Calculated properties

HSE06 + SOC run on In1 K1 Te2 (space group I4/mcm, tetragonal), hole carriers finished: thermopower at 300 K for a doping level of 1e+18 cm⁻³ = 582 μV/K, thermopower at 300 K for a doping level of 1e+19 cm⁻³ = 385 μV/K, thermopower at 300 K for a doping level of 1e+20 cm⁻³ = 193 μV/K, thermopower at 300 K for a doping level of 1e+21 cm⁻³ = 51 μV/K
HSE06 + SOC run on Ba2ZnSc(BO3)3 (space group P-1), electrons finished: thermopower at 300 K for a doping level of 1e+18 cm⁻³ = -429 μV/K, thermopower at 300 K for a doping level of 1e+19 cm⁻³ = -237 μV/K, thermopower at 300 K for a doping level of 1e+20 cm⁻³ = -87 μV/K, thermopower at 300 K for a doping level of 1e+21 cm⁻³ = -7 μV/K